Within DD-RSH-CAM, N on O's site in Sr2MgTeO6 (C2/m) (site 8j at 0.02 0.26 0.28) is found to have a transition level ε(+/0) measured from the VBM of 2.58 eV, a transition level ε(+/0) measured down from the CBM of 3.81 eV, a transition level ε(0/−) measured from the VBM of 3.63 eV and a transition level ε(0/−) measured down from the CBM of 2.75 eV.
The point defect Si_{Mg} in diopside (CaMgO6Si2) (C2/c) was studied in DFT-HSE06 (remark: further charges may be stable), where its transition level ε(2+/0) measured from the VBM equals 5.20 eV and its transition level ε(2+/0) measured down from the CBM equals 1.81 eV.
The point defect H_{i} in tetragonal ordered ZnTe0.5Se0.5 (I-42d) was studied in DD-RSH-CAM, where its transition level ε(+/−) measured from the VBM equals 1.48 eV and its transition level ε(+/−) measured down from the CBM equals 1.32 eV.
Within DD-RSH-CAM, the point defect V_{N} in orthorhombic Be2N3P (Cmc2_1) (on the 8b lattice site at 0.16, 0.17, 0.38) (remark: further charges may be stable) is found to have a transition level ε(3+/2+) measured from the VBM of 1.13 eV, a transition level ε(3+/2+) measured down from the CBM of 6.19 eV, a transition level ε(2+/+) measured from the VBM of 1.40 eV, a transition level ε(2+/+) measured down from the CBM of 5.92 eV, a transition level ε(+/−) measured from the VBM of 5.26 eV and a transition level ε(+/−) measured down from the CBM of 2.06 eV.